compound	space group	case	method	remark	result
monoclinic HfO2	P21/c	W on Hf's site next to Y on Hf's site, in its lowest form at each charge	HSE06	the supercell may bias an open shell's anisotropy; not checked against measurements	lowest principal elastic dipole moment at charge 0 (positive sign: defect expands the lattice) 1.8 eV; intermediate eigenvalue of the elastic dipole tensor in charge state 0 (positive for lattice expansion) 3.0 eV; largest eigenvalue of the defect force-dipole tensor at charge 0 (positive when the defect expands the lattice) 3.0 eV
N-on-O substitution close to the Al2O3/GaN(0001) heterointerface	-	1.8 Å into amorphous Al2O3 from interface 2 (N face, (000-1), of GaN), site bonded to 3 Al	HISS	one site in one model; one charge is only metastable; includes a wider rearrangement of the stack; the same calculation in HSE06 missed its lab check	ε(+3/+2) − E_VBM, GaN -0.17 eV
SiO2 (amorphous, OH coverage 4.1 nm⁻²)	-	reaction O-H* + O-GeMe3* → (O)2GeMe2* + CH4 (later ligand exchange; following O-H* + GeMe4 → O-GeMe3* + CH4; the grafted Ge is bonded to one O of the surface), computational cell spanning 1.45 nm^2	rev-vdW-DF2//r2SCAN+rVV10	r2SCAN+rVV10 missed its lab check on barriers; one patch of a glass that a learned potential made	activation energy Ea 2.02 eV; reverse activation energy relative to the adsorbed products 2.31 eV
diffusion of the pair of substitutional Cu and a vacancy on Rh sites along the Σ3 (112)[1-10] symmetric tilt grain boundary in CsCl-type RhAl	-	-	r²SCAN	not checked against measurements	E_segr vs the same defect in bulk RhAl (<0 = bound) -0.92 eV